Formula, Space group, Method, net magnetization [μB per atom]
Co₂RhMgC, "P4/mmm, No. 123", PBEsol+SOC, 0.2